Calculated properties

- NaBr(100)/AgCd₂GaS₄(100) interface: r2SCAN+rVV10 separation work 0.262 J m⁻², minimum atom–atom distance between film and substrate 2.82 Å, interface dipole -1.06 eV
- amorphous SiO₂/HfO₂ interface modified by an oxide layer of 75 at.% Be and 25 at.% Al on a cation basis: r2SCAN (remark: a learned potential made the glass) increase in total thickness (Δd) 1.37 Å, energy per cation relative to the crystalline oxide 0.480 eV